We ran r2SCAN on Sc6PTe3Se2 in C2/m and found that its unit-cell parameter a is 6.882 Å, its cell parameter along the b axis is 11.94 Å and its length of lattice vector c is 6.997 Å. When a neutral Ni vacancy defect (next to 4 Fe, 4 Ni and 4 Pt) in Fe4Pt3Ni5 in P4/mmm (cell size N_atoms = 48) is calculated with PBEsol, the mean density of states in a window of roughly ±0.4 eV centred on EF is 1.125 states/eV per atom, the spin polarization near the Fermi level is -29.50 %, the total magnetization of the cell is 58.56 μB and the maximum atom-resolved spin moment is 2.782 μB. We ran HSE06 on YScO4 in Cm and found that its computed energy band gap is 5.37 eV. When ZrTiMoPd in F-43m is calculated with SevenNet-0 (machine-learned potential), the Voigt–Reuss–Hill shear modulus is 15.51 GPa, the isotropic Young's modulus in the Voigt–Reuss–Hill (VRH) scheme is 45.07 GPa, the elastic modulus C11 is 183.9 GPa, the elastic modulus C12 is 147.8 GPa, the elastic modulus C44 is 14.03 GPa and the polycrystalline Poisson's ratio ν (Hill average) is 0.453.